Calculated properties

With vdW-DF, we obtain for Cu4Cd2HfSnS8 [Amm2] (remark: doubtful: it includes the strain energy of another functional's geometry) a formation energy of -0.70 eV per atom. Calculations on an oxygen dopant on a fluorine site (O<sub>F</sub>) (1-fold site) in CsSbF<sub>4</sub> (cesium tetrafluoroantimonate) [C2, no. 5] (1 in 16) with SCAN+rVV10 yield a net spin moment of the cell of 1 μB and a largest spin moment on one atom of 0.272 μB. With r²SCAN, we obtain for a niobium dopant on a copper site (Nb<sub>Cu</sub>) in Cu<sub>2</sub>ZnGeTe<sub>4</sub> [I-42m, no. 121] (1 in 8) a lattice constant a of 6.082 Å, a lattice constant c of 12.12 Å, a mean distance from the doped site to its 4 nearest neighbours of 2.689 Å and a change in volume per atom of 2.912 %. With r²SCAN, we obtain for Mg2Cd5HgS8 [Fmm2] a hole mass (harmonic mean over directions) of 0.440 m_e and an energy of mixing from MgCd3S4 and MgHg3S4 in the P-4m2 structure of 0.651 meV/atom. Calculations on Mg substituting for Pd in B2 PdAl [Pm-3m] (1 in 16) with r²SCAN yield a density of states within about 0.4 eV of the Fermi level of 0.306 states/eV per atom. Calculations on a neutral platinum monovacancy (v<sub>Pt</sub>) (site 4 of 5) in VPt<sub>14</sub>Ni [P4/mmm, no. 123] (32-atom cell, from the pure elements) with GGA-PBEsol yield a formation energy of 1.29 eV. Calculations on Al<sub>3</sub>BP<sub>3</sub>As [Pmm2, no. 25] with HSE yield a computed smallest direct gap of 1.310 eV. With HLE17, we obtain for a palladium dopant on a copper site (Pd<sub>Cu</sub>) in Ti<sub>3</sub>WCu<sub>2</sub> [P4/mmm, no. 123] (25% Pd) a density of states within about 0.4 eV of the Fermi level of 1.184 states/eV per atom. With HSE, we obtain for H substituting for O in geikielite (MgTiO3) [R-3] (1 in 24) a computed widest gap near the Fermi level of 3.220 eV, a computed gap between filled and empty levels of 2.010 eV, a net spin moment of the cell of 1 μB and a largest spin moment on one atom of 0.662 μB. Experiment gives undoped MgTiO3 (R-3) a band gap of 3.7 eV (298 K). Calculations on Cu4Sb4SeS3Te4 [Pm] with MACE-MPA-0+D3(BJ) (machine-learned potential) yield a shear modulus (Hill average) of 13.13 GPa, a Young's modulus (Hill average) of 35.67 GPa, a highest zone-centre vibration of the computed cell of 228.3 cm⁻¹, an energy of mixing from CuSbSeTe and CuSbSTe in the R-3m structure of -0.719 meV/atom and a Poisson's ratio (Hill average) of 0.359. Calculations on a molybdenum dopant on a zirconium site (Mo<sub>Zr</sub>) in Zr<sub>2</sub>Fe<sub>2</sub>In [P4/mbm, no. 127] (1 in 12) with GGA-PBEsol yield a density of states within about 0.4 eV of the Fermi level of 0.959 states/eV per atom, a spin polarisation near the Fermi level of -20.45 %, a net spin moment of the cell of 15.19 μB and a largest spin moment on one atom of 1.589 μB. Calculations on As substituting for Te in Rb5NaO2Te [P4/mmm] (1 in 4) with AM05 yield a net spin moment of the cell of 1 μB and a largest spin moment on one atom of 0.298 μB. With HSE, we obtain for a nickel dopant on a zinc site (Ni<sub>Zn</sub>) (next to 6 La and 3 Mg) in MgLaZn [P31m, no. 157] (1 in 9) a substitution energy of 0.27 eV. With HSE, we obtain for a Sc<sub>2</sub>CuGa<sub>2</sub>(1 0 0) slab [P4/mbm, no. 127] (12.9 Å film) a work function of 3.36 eV. With r²SCAN, we obtain for a neutral nitrogen interstitial (N<sub>i</sub>) in ZrTiN [C2/m, no. 12] (36-atom cell) a density of states within about 0.4 eV of the Fermi level of 0.563 states/eV per atom. Calculations on a silver dopant on a germanium site (Ag<sub>Ge</sub>) in WGe<sub>2</sub> (tungsten digermanide) [I4/mmm, no. 139] (1 in 18) with SevenNet-l3i5 (machine-learned potential) yield a substitution energy of 1.43 eV.